Computed values

MACE-MPA-0 (machine-learned potential) run on Cu5CoTi6 (space group C2/m, #12), (001) slab, 6.3 Å thin film finished: surface energy = 1.6 J/m²
PET-OMAD-S (machine-learned potential) run on Au2ZrMg3 (space group Pmc21, #26), (110) slab, 12.1 Å thin film finished: surface energy = 1.4 J/m²
r2SCAN+SOC run on TiRuRhZn (space group P4mm), (110) surface, 6.5 Å film finished: surface energy = 2.3 J/m²
rSCAN run on β-Mg2Si, (311) slab, 22.9 Å thin film (remark: doubtful: it includes the strain energy of another functional's geometry) finished: surface energy = 1.3 J/m²
vdW-DF2 run on CaSr5 (space group P4/mmm, #123), (110) slab, 13.1 Å thin film (remark: doubtful: it includes the strain energy of another functional's geometry) finished: surface energy = 0.3 J/m²
PBEsol run on AuRu2Y3 (space group P4/mmm, #123), (110) slab, 7.2 Å thin film finished: surface energy = 1.6 J/m²
HSE06 run on Al3Ag (space group P4/nmm, #129), (100) slab, 7.2 Å thin film (remark: doubtful: it includes the strain energy of another functional's geometry) finished: surface energy = 1.0 J/m²
r2SCAN run on mitrofanovite Pt3Te4 (space group R-3m), (11-20) surface, 4.0 Å film finished: surface energy = 0.7 J/m²
r2SCAN run on Ni2Pt4Co3 (space group C2/m, #12), (100) slab, 7.8 Å thin film finished: surface energy = 2.1 J/m²
PBEsol run on PdSrF6 (space group R-3m, #166), (11-20) slab, 7.3 Å thin film finished: surface energy = 0.2 J/m²
MACE-MPA-0+D3(BJ) (machine-learned potential) run on TaGaSrO5 (space group C2/c, #15), (010) slab, 9.2 Å thin film finished: surface energy = 2.3 J/m²
SCAN run on PdK2Te2 (space group Immm, #71), (100) slab, 12.0 Å thin film (remark: doubtful: it includes the strain energy of another functional's geometry) finished: surface energy = 0.6 J/m²
PBEsol run on MnHf5Sb2 (space group I4/mcm, #140), (101) slab, 7.3 Å thin film finished: surface energy = 1.8 J/m²
HSE06 run on ZnRh3Cr2 (space group P4/mmm, #123), (110) slab, 8.5 Å thin film (remark: doubtful: it includes the strain energy of another functional's geometry) finished: surface energy = 1.7 J/m²
PBEsol run on GaPtSc (space group Pnma, #62), (010) slab, 6.5 Å thin film finished: surface energy = 1.7 J/m²
PBEsol run on C14 TiCr2 (space group P63/mmc), (10-10) surface, 4.2 Å film finished: surface energy = 3.1 J/m²
PBEsol run on Pd2MoGe3 (space group Pmc21, #26), (110) slab, 10.0 Å thin film finished: surface energy = 1.7 J/m²
HSE06 run on Sc6Sb3AsSe2 (space group C2/m, #12), (010) slab, 17.7 Å thin film (remark: doubtful: it includes the strain energy of another functional's geometry) finished: surface energy = 0.9 J/m²
HISS run on InTi4MgN2 (space group P-6m2, #187), (11-20) slab, 7.6 Å thin film (remark: doubtful: it includes the strain energy of another functional's geometry) finished: surface energy = 1.9 J/m²
HSE06 run on IrLaMgGe2 (space group I-4m2, #119), (100) slab, 6.2 Å thin film (remark: doubtful: it includes the strain energy of another functional's geometry) finished: surface energy = 1.4 J/m²
SG4 run on TiHf2Ge2 (space group P4/mbm, #127), (101) slab, 9.8 Å thin film (remark: doubtful: it includes the strain energy of another functional's geometry) finished: surface energy = 2.4 J/m²
HISS run on AlLa6Te2 (space group P-62m, #189), (10-10) slab, 14.9 Å thin film (remark: doubtful: it includes the strain energy of another functional's geometry) finished: surface energy = 0.6 J/m²
MACE-MPA-0+D3(BJ) (machine-learned potential) run on Ca2SrO3 (space group P-3m1, #164), (10-10) slab, 12.0 Å thin film finished: surface energy = 2.1 J/m²
SG4 run on SnSc2O2 (space group I4/mmm, #139), (100) slab, 7.1 Å thin film finished: surface energy = 0.8 J/m²